PBEsol run on cerium orthoniobate (I4_1/a) finished: unit-cell edge length a = 5.309 Å, c = 11.21 Å, mass density = 6.242 g/cm^3, average nearest-neighbour interatomic distance = 1.969 Å, shortest interatomic contact = 1.879 Å